Calculated properties

Calculations on the gas-phase reaction Cu(nacnac)(OH2) → Cu(nacnac) + H2O (nacnac: N,N'-dimethyl-2,4-pentanediiminato) with PBE0-D3(BJ) (remark: this method missed its lab check) yield a BDE_298 of 27.3 kJ mol⁻¹ and a ΔS<sub>rxn</sub> at 298 K and 1 bar of 109 J/(mol K).
Calculations on AlCl3 adsorbed on α-cristobalite SiO2(101) with 4.9 Cl per nm² (coverage 0.61 per nm², intact) with RPBE-D3//r2SCAN+rVV10 (remark: not checked against measurements) yield an adsorption energy using one-half the total energy of free Al<sub>2</sub>Cl<sub>6</sub> as the zero of 0.13 eV.
With LDA, we obtain for layered hexagonal AlN alloyed with Gd (33.3% of the cation sublattice), flat layers imposed (in-plane lattice fixed to that of wurtzite (0001) at +3% biaxial strain, one Al<sub>32</sub>Gd<sub>16</sub>N<sub>48</sub> special quasirandom structure) (remark: not checked against measurements) an energy relative to the wurtzite film of 208.3 meV per formula unit.
Calculations on Y in place of Zr at the 180° domain wall on (010) in polar orthorhombic (Pca21) ZrO2 (with the tetragonal pattern kept and the polar layers in register, charge -1, defect at (0, 0, 0) of the non-polar parent's cell, one defect per 54 Å² of wall, wall moving with oxygen staying in its cation tetrahedron) with r2SCAN+rVV10 (remark: not checked against measurements; uncorrected for its images' field, which can attract the wall) yield a domain-wall step barrier through the defect, easier direction of 0.090 eV, a migration barrier for the domain-wall step through the defect, harder direction of 0.229 eV, an overall migration barrier of the domain wall past the defect in the easier direction of 0.256 eV and a largest overall uphill energy for the domain wall to get past the defect, harder of the two directions of 0.303 eV.
With r²SCAN, we obtain for a Zn atom (neighbours O at 1.93, 1.97 and 1.99 Å; nearest metal Ga at 2.96 Å; 1.99 Å from the defect) at an O vacancy (charge +1; the missing O was bonded to 2 Ga and 1 Zn; nearest metals Ga at 1.9 Å, Zn at 2.0 Å, Ga at 2.2 Å, Ga at 3.2 Å and Ga at 3.5 Å) in amorphous Ga-Zn-O with Ga:Zn = 2:1 (remark: a learned potential made the glass; this form is never the stable one in HSE06) a s-like net spin within the atom's PAW radius of 0.009 electrons, a p-orbital spin population in the atom's PAW sphere of 0.017 electrons and a local d spin magnetization in the PAW sphere of 0.013 electrons.
Calculations on the reaction MoO2Cl2 → MoO2Cl* + Cl* on clean platinum (111) surface (A = 1.07 nm², P = 10 Pa) with transition-state theory on r2SCAN+rVV10 (remark: this method missed its lab check on sticking probabilities; a higher saddle may lie on the way; a lower path may exist; its electronic state is in doubt; the adsorbed molecule has a nearly broken bond) yield an Arrhenius activation energy at 250 °C, relative to the adsorbed state of 0.12 eV, a lg(A/s⁻¹) for the forward reaction of the adsorbed reactant, T = 250 °C of 13.2, a log10(k/s⁻¹) from the adsorbed state at 250 °C of 12.0 and a log10 of the forward rate per site in s⁻¹ at 250 °C, ignoring the reverse reaction of 4.2.
With r²SCAN, we obtain for Ir (Fm-3m) (fully relaxed (111)[11-2] shear deformation) (remark: past the first instability in r2SCAN) a min. Ir-Ir distance at max. stress (neighbors defined at zero strain) of 2.68 Å and a largest separation of initially neighboring iridium atoms at the highest stress reached of 2.95 Å.
Calculations on Rh(CH<sub>2</sub>CHCH<sub>2</sub>)<sub>3</sub> adsorbed on the Rh(111) surface with rev-vdW-DF2 yield a smallest bond length between C of the adsorbate and Rh of the surface of 2.17 Å, a longest rhodium-carbon bond length in the adsorbate of 2.45 Å and a longest carbon-carbon bond length in the adsorbate of 1.46 Å.
With r²SCAN, we obtain for an In atom (bonded to 6 O at 2.05 to 2.42 Å) in amorphous InGaZnO4 (cooled at 3 K/ps) (defect-free, quenched sample 3) (remark: such values missed their lab check, which had only other elements; a learned potential made the glass) an indium-115 quadrupolar coupling C_Q of 276 MHz and an asymmetry parameter η of the electric field gradient tensor of 0.85.
With B2GP-PLYP-D3(BJ)//ωB97X-D3(BJ), we obtain for dissociative ionization of gaseous C<sub>2</sub>H<sub>5</sub>F into C<sub>2</sub>H<sub>5</sub> + F⁺ + 2 e⁻ by electron impact (parent molecule: fluoroethane) (remark: this method's mean absolute error is over its lab check's limit) a 0 K thermochemical threshold energy of 22.10 eV.
Calculations on the V<sub>O</sub>-V<sub>O</sub> complex in ZrHfO<sub>4</sub> (Pc) (polar orthorhombic phase, Hf and Zr in alternate (001) planes, charge +1, spin 1/2, on the O site with 1 Hf and 2 Zr at a mean 2.11 Å and the O site with 2 Hf and 2 Zr at a mean 2.19 Å, about C1 symmetry, nucleus: Hf with 7 O at 2.04 to 2.26 Å, 6.5 Å from the atom with the most spin) with DD-PBE0 on HSE06 geometries (remark: the isotropic part lacks core polarization) yield an isotropic component of the ¹⁷⁷Hf hyperfine tensor of 11.1 MHz and a dipolar ¹⁷⁷Hf hyperfine coupling constant T (A∥ = a<sub>iso</sub> + 2T) of 0.35 MHz.
With harmonic transition-state theory on optB88-vdW//rev-vdW-DF2, we obtain for the dissociation of adsorbed OSiO into adsorbed SiO and O on the Al/Co-terminated CoAl(110) surface (remark: the same calculation in rev-vdW-DF2 missed its lab check on barriers) a log10 of the forward rate constant in s⁻¹ at 200 °C of 8.0, a log10 of the forward rate constant in s⁻¹ at 300 °C of 8.9, a log10 of the forward rate constant in s⁻¹ at 400 °C of 9.5 and a lg(k<sub>rev</sub>/s⁻¹) at 300 °C, site-normalised, unit coverages of 10.3.
With harmonic transition-state theory on optB88-vdW//rev-vdW-DF2, we obtain for CH<sub>3</sub>CHCH<sub>2</sub>N(CH<sub>3</sub>)CH<sub>3</sub>(a) → CH<sub>3</sub>CHCHN(CH<sub>3</sub>)CH<sub>3</sub>(a) + H(a) on the Al-terminated (001) face of θ-CuAl<sub>2</sub> (remark: the same calculation in rev-vdW-DF2 missed its lab check on barriers) a log10 of the forward rate constant in s⁻¹ at 200 °C of 1.2, a log10 of the forward rate constant in s⁻¹ at 300 °C of 3.5, a log10 of the forward rate constant in s⁻¹ at 400 °C of 5.2 and a lg(k<sub>rev</sub>/s⁻¹) at 300 °C, site-normalised, unit coverages of 5.8.
With rev-vdW-DF2, we obtain for the band of the antisymmetric Mo-O stretch of O bonded to Mo (one mode per cell) at the reacting site after the step Si-H* + MoO2Cl2 → Si-MoO2Cl* + HCl on Si(111), with one H on each top Si atom (1.2 nm² cell) (remark: the product may have lower forms) a wave number (harmonic) of 945 cm^-1.
Calculations on an isolated Sc⁰–Ta⁰ atom pair (lowest-energy state found, zero impact parameter, as a function of c.m. collision energy) with scalar-relativistic CCSD(T) (remark: not checked against measurements) yield a r<sub>min</sub>(E = 300 eV) of 0.838 Å, a r<sub>min</sub>(E = 1000 eV) of 0.613 Å and a r<sub>min</sub>(E = 3000 eV) of 0.4378 Å.
Calculations on the gas-phase reaction Ta(NEt)Cl3 → Ta(NEt)Cl2 + Cl with CCSD(T)//PBE0-D3(BJ) yield a BDE_298 of 468.9 kJ mol⁻¹.
With PBEsol on r2SCAN geometries, we obtain for Si on Ti's site (0.9 Å outside the electrode's outer plane; nearest its centre are Si at 0.0 Å, O at 1.7 Å and O at 1.7 Å) in a stack of amorphous HfO<sub>2</sub> film with TiN(001) top and bottom electrodes and 5.2 × 10¹⁴ cm⁻² of extra oxygen (remark: atoms' shifts narrowly missed their lab check; one small model of the interface; the stack has a lower, rebuilt form; includes a wider rearrangement of the stack; atoms move off their sites) a defect-induced initial-state O 1s binding-energy shift for one atom 1.7 Å from the defect center (lower-valued of 2 site types at that distance) of 0.19 eV, a defect-induced O 1s core-level binding energy shift (initial-state approximation, single atom at 1.7 Å from the defect centre, higher-valued of 2 groups there) of 0.46 eV, a defect-induced initial-state N 1s core-level shift for one atom 1.7 Å from the defect center of -0.53 eV, a defect-induced initial-state N 1s core-level shift for one atom 1.8 Å from the defect center of -0.39 eV, a defect-induced initial-state Hf 4f core-level shift for one atom 3.0 Å from the defect center of 0.53 eV and a mean initial-state Ti 2p core-level shift (CLS) in binding energy due to the defect for 2 atoms at 3.3 Å from its centre (lower in value of 2 inequivalent sets there) of -0.03 eV.
Calculations on W(CO)<sub>6</sub>/monolayer MoS<sub>2</sub>, freestanding (adsorbed without dissociation, 0.72/nm²) with r2SCAN+rVV10 (remark: not checked against measurements) yield an E<sub>ads</sub> (negative for stable adsorption) of -0.37 eV.
Calculations on the band of the antisymmetric N-H stretch of weakly hydrogen-bonded NH2 bonded to Hf and Si (one mode per cell) at the reacting site before the step N-HfCl3* + NH3 → N-HfCl2(NH2)* + HCl (earlier: HfCl4 binds at N-H and loses Cl as HCl) on β-Si<sub>3</sub>N<sub>4</sub>(0001) with NH<sub>2</sub> and NH coverages of 6.0 and 6.0 nm⁻² (cell area 1.5 nm²) with rev-vdW-DF2 (remark: not checked against measurements) yield an IR intensity per cell with the field normal to the surface of 11 km/mol.
Calculations on the reaction Al(N(CH3)2)(EtCp)* → Al(EtCp)* + N(CH3)2* on Al/Ir-terminated IrAl(110) with harmonic transition-state theory on optB88-vdW//rev-vdW-DF2 (remark: the same calculation in rev-vdW-DF2 missed its lab check on barriers; the barrier may be far too high, as the path may not begin at the reactant's lowest pose) yield a log10 of the forward rate constant in s⁻¹ at 200 °C of 4.2, a log10 of the forward rate constant in s⁻¹ at 300 °C of 5.8, a log10 of the forward rate constant in s⁻¹ at 400 °C of 6.9 and a lg(k<sub>rev</sub>/s⁻¹) at 300 °C, site-normalised, unit coverages of 7.1.
With ωB97M-V//ωB97X-D3(BJ), we obtain for the gas-phase dissociative ionization e⁻ + PtMe(cod) → Pt(cod)⁺ + CH3 + 2 e⁻ (cod: 1,5-cyclooctadiene) (remark: not checked against measurements) a 0 K thermochemical threshold energy of 8.59 eV.
With ωB97M-V on a saddle from the learned potential OrbMol-v2, we obtain for the gas-phase ligand exchange MoH2Cp2 + Al(CH3)3 → MoH2(CH3)Cp + Al(CH3)2Cp (remark: not checked against measurements; DFT didn't confirm this saddle) a saddle-point electronic energy relative to the reactant asymptote on the singlet PES (step 1 of 2) of 207.9 kJ mol⁻¹.
With harmonic transition-state theory on r2SCAN+rVV10//rev-vdW-DF2, we obtain for surface decomposition of SiHI<sub>3</sub>* to SiI<sub>3</sub>* + H* on the Si termination of NbSi<sub>2</sub>(10-12) (remark: the same calculation in rev-vdW-DF2 missed its lab check on barriers; the path may rise further; only an estimate, as no saddle converged) a lg(k<sub>rev</sub>/s⁻¹) at 300 °C, site-normalised, unit coverages of 6.6 and a log10 of the reactive sticking coefficient at 300 °C of 0.0.
Calculations on HgSr (Pm-3m) (r2SCAN-relaxed structure) with LAK + Boltzmann transport with a constant relaxation time (remark: the same calculation in r2SCAN missed its lab check on Hall coefficients for a constant mean free path) yield an initial slope dρ_H/dB of the ordinary Hall resistivity at 295 K (negative if electron-like) of 0.005 ×10⁻¹⁰ m³/C.
With HISS, we obtain for a-In-Ga-Zn-O (In:Ga:Zn = 2:2:1) containing an F_i defect (fluoride site at q = -1, bond lengths F–Zn 1.99 Å, F–In 2.20 and 2.41 Å, Fermi level at the CBM, relative to ½F<sub>2</sub>) (remark: a learned potential made the glass; not checked against measurements; one site in one model) an E^f (q = -1) of -3.55 eV.
With r²SCAN, we obtain for wurtzite AlN with B on 25% of the cation sites (stress-free, one quasi-random Al36B12N48 cell, uniform polarization reversal through the layered hexagonal structure) (remark: not checked against measurements) a polarization reversal barrier of 299.5 meV per formula unit and an energy of the switched state relative to the initial state, with the dopant sites unchanged of -2.1 meV per formula unit.
Calculations on the etch reaction CoCl2(s) + HCOOH(g) → CoCl(HCOO)(g) + HCl(g) of CoCl<sub>2</sub>(s) (R-3m) with r2SCAN+rVV10 yield a net reaction energy per atom removed of 2.52 eV.
With ωB97X-D3(BJ), we obtain for the transition state of the gas-phase reaction HfCl4 + SiH3NHSiH3 → Hf(N(SiH3)2)Cl3 + HCl (singlet path; second reactant: a molecular model of an imide bridge; surface modeled: silicon nitride) (remark: another of the model's groups binds in the highest saddle, which may lie too low) a length of the breaking Hf–Cl bond of 2.84 Å, a Mayer bond order (MBO) of the Hf–Cl bond being broken of 0.35, a length of the breaking H–N bond of 1.72 Å, a Mayer bond order (MBO) of the H–N bond being broken of 0.10, a Hf···N separation in the nascent bond of 2.11 Å and a Mayer's bond order for the nascent hafnium-nitrogen bond of 0.78.
Calculations on the reactant complex of the gas-phase silylation CoCl2 + SiH4 → Co(SiH3)Cl + HCl (quartet) with ωB97X-D3(BJ) yield an integrated spin density on the atoms of reactant 1 of 2.89.
With a collision-limit estimate on ωB97M-V//PBE0-D3(BJ) with Lindemann falloff, we obtain for the gas-phase reaction CH3Br → CH3 + Br (remark: not checked against measurements) a log10 of the upper-bound rate coefficient in s⁻¹ (300 °C, 100 Pa N<sub>2</sub> buffer gas) of -13.5.
Calculations on the Ru/o-HfO<sub>2</sub>/Ru stack in short circuit ((111)-oriented Pca2_1 film, (0001)-oriented metal) (hcp ruthenium constrained to the film's in-plane cell, film 4 cationic layers thick, one domain, sharp interfaces, polarization defined against the cubic fluorite parent) with r2SCAN+rVV10 (remark: not checked against measurements; rough, as the film has no bulk-like middle) yield a normalized out-of-plane polarization P/P<sub>bulk</sub> in the middle of the film of 112 %.
With LAK ΔSCF on r2SCAN geometries, we obtain for an O atom (neighbours In at 2.06 Å (which has 4 O), Ga at 2.14 Å (5 O), In at 2.19 Å (5 O), Zn at 2.28 Å (5 O); 2.59 Å from the defect) at an O vacancy (charge +2; the missing O was bonded to 3 In and 1 Ga; nearest metals In at 2.2 Å, In at 2.4 Å, Ga at 2.6 Å, In at 2.8 Å and In at 3.8 Å) in amorphous 4:1:1 indium-gallium-zinc oxide (remark: not checked against measurements; a learned potential made the glass; without the cell's charged background, about 0.2 eV higher per unit of positive charge) an O 1s core-level binding energy shift relative to the O average in the defect-free film of 0.69 eV.